(10-1) Sb<sub>4</sub>As<sub>2</sub>Se<sub>3</sub> surface (#12) | r2SCAN+rVV10 | surface energy 0.22 J/m²
(20-21) intermetallic LaRhHg surface (#189) | r²SCAN | surface energy 0.90 J/m²
(211) intermetallic ThPd<sub>3</sub> surface (#221) | r²SCAN | surface energy 1.34 J/m²
Mn5Ir (Cmmm), (101) surface | r²SCAN | surface energy 2.04 J/m²